cubic Li3Ag [Fm-3m], neutral silver vacancy (V_Ag), 32-atom supercell, Li-rich conditions / SevenNet-l3i5 (machine-learned potential) / formation enthalpy: 0.36 eV
tetragonal Ta2Si (ditantalum silicide) [I4/mcm], neutral tantalum vacancy (V_Ta), 24-atom supercell, Ta-rich conditions / WC (remark: doubtful: it includes the strain energy of another functional's geometry) / formation enthalpy: 3.24 eV
SrSnO3 [Imma], neutral Sn vacancy, 30-atom cell, from the pure elements / SevenNet-0 (machine-learned potential) / formation enthalpy: 9.93 eV
rock salt lead monotelluride, neutral antisite tellurium on the lead sublattice (Te_Pb), 32-atom supercell, Te-rich conditions / DFT (PBEsol) (remark: doubtful) / formation enthalpy: 0.86 eV
InGa2Al3N6 [Pm], neutral N-on-Al antisite (site 3 of 3), 24-atom cell, from the pure elements / r2SCAN meta-GGA / formation enthalpy: 9.12 eV
rhombohedral MnO (manganous oxide) [R-3m], neutral manganese vacancy (V_Mn), 28-atom supercell, Mn-rich conditions / r2SCAN meta-GGA (remark: doubtful: it includes the strain energy of another functional's geometry) / formation enthalpy: 1.94 eV
YNbSi4 [Amm2], neutral C interstitial, 30-atom cell, from the pure elements / DFT (PBEsol) / formation enthalpy: 2.76 eV
rhombohedral ordered In0.5Ga0.5As [R3m], neutral arsenic vacancy (V_As) (next to 1 Ga and 3 In), 32-atom supercell, referenced to the pure elements / revPBE (remark: doubtful: it includes the strain energy of another functional's geometry) / formation enthalpy: 1.92 eV
Al2BP3 [I-4m2], neutral P interstitial, 30-atom cell, from the pure elements / PBE+D3(BJ) (remark: doubtful: it includes the strain energy of another functional's geometry) / formation enthalpy: 0.34 eV
rhombohedral CdZnGe2O6 [R3], neutral germanium vacancy (V_Ge) (site 1 of 2), 40-atom supercell, referenced to the pure elements / DFT (PBE) / formation enthalpy: 9.59 eV
SnGe [P21/m], neutral Sn interstitial, 24-atom cell, Sn-rich / DFT (PBE) / formation enthalpy: 2.09 eV
AgAu7 [Fm-3m], neutral Au vacancy (next to 12 Au), 32-atom cell, Ag-rich / PET-OMAD-S (machine-learned potential) / formation enthalpy: 0.58 eV